According to r²SCAN, Ir3 Pd1 Sn4 Sr2 [No. 115] has an electronic DOS at the Fermi energy of 0.66 per eV per atom.